Simulation summary

| Crystal | Functional | Remark | Result |
|---|---|---|---|
| Ge/GaAs0.25P0.625Sb0.125 on Ge(110) | HSE06 + SOC | - | hole barrier from the first layer into the second 0.595 eV; calculated first layer's gap 0.716 eV; calculated second layer's gap 1.56 eV |
| Al0.9375Ga0.0625As0.5P0.5/Zn0.0625Mg0.9375S heterojunction, strained to Ge (110) | HSE06 + SOC | - | hole barrier from the first layer into the second 2.07 eV; calculated first layer's gap 2.00 eV; calculated second layer's gap 4.37 eV |
| Al0.4375Ga0.5625N/Al0.375Ga0.625N heterojunction, strained to GaN (0001) | HSE06 + SOC | this method failed a lab check: barrier for holes | hole barrier from the first layer into the second -0.0345 eV |
| PbHfO3/PbTiO3 on KTaO3(001) | a dielectric-dependent hybrid + SOC | - | hole barrier from the first layer into the second -0.303 eV; calculated first layer's gap 3.05 eV; calculated second layer's gap 2.37 eV |
| GaAs0.6875P0.3125/Hg0.1875Zn0.375Cd0.125Mg0.3125S heterojunction, strained to GaAs (110) | HSE06 + SOC | - | hole barrier from the first layer into the second 1.37 eV; calculated first layer's gap 1.50 eV; calculated second layer's gap 2.59 eV |
| BaTiO3/K0.5Ag0.5TaO3 heterojunction, strained to BaTiO3 (001) | a dielectric-dependent hybrid + SOC | - | hole barrier from the first layer into the second 0.0707 eV; calculated first layer's gap 3.19 eV; calculated second layer's gap 3.58 eV |
| AlAs/Hg0.0625Zn0.9375Se on Hg0.0625Zn0.9375Se(110) | HSE06 + SOC | - | hole barrier from the first layer into the second 0.412 eV; calculated first layer's gap 1.99 eV; calculated second layer's gap 2.07 eV |
| In0.125Al0.3125Ga0.5625N/Al0.125Ga0.875N on GaN(0001) | HSE06 + SOC | this method failed a lab check: barrier for holes | hole barrier from the first layer into the second 0.0866 eV |
| Ge0.875Sn0.125/Si0.90625Sn0.09375 heterojunction, strained to Ge0.96875Sn0.03125 (001) | HSE06 + SOC | - | hole barrier from the first layer into the second 0.611 eV; calculated second layer's gap 0.482 eV |
| β-Ga2O3/β-Al0.5In0.5GaO3 heterojunction, strained to β-Al0.5In0.5GaO3 (010) | a dielectric-dependent hybrid + SOC | this method failed a lab check: barrier for holes | hole barrier from the first layer into the second -0.131 eV |
| Ba0.5Pb0.5ZrO3/BaSnO3 heterojunction, strained to LaInO3 (001) | a dielectric-dependent hybrid + SOC | - | hole barrier from the first layer into the second 0.959 eV; calculated first layer's gap 4.29 eV; calculated second layer's gap 3.04 eV |
| β-In0.25Ga1.75O3/β-Ga2O3 heterojunction, strained to β-AlIn0.25Ga0.75O3 (−201) | a dielectric-dependent hybrid + SOC | this method failed a lab check: barrier for holes | hole barrier from the first layer into the second 0.156 eV |
| Ge/In0.3125Al0.6875As0.75P0.25 on Ge(110) | HSE06 + SOC | - | hole barrier from the first layer into the second 0.952 eV; calculated first layer's gap 0.716 eV; calculated second layer's gap 1.73 eV |
| GaN/In0.1875Al0.1875Ga0.625N heterojunction, strained to GaN (0001) | HSE06 + SOC | this method failed a lab check: barrier for holes | hole barrier from the first layer into the second -0.0488 eV |
| ZnO/Mg0.1875Cd0.125Zn0.6875O heterojunction, strained to ZnO (10−10) | HSE06 + SOC | this method failed a lab check: barrier for holes | hole barrier from the first layer into the second 0.152 eV |
| β-Al1.25Ga0.75O3/β-Al0.25Ga1.75O3 heterojunction, strained to β-Al0.25Ga1.75O3 (010) | a dielectric-dependent hybrid + SOC | this method failed a lab check: barrier for holes | hole barrier from the first layer into the second -0.103 eV |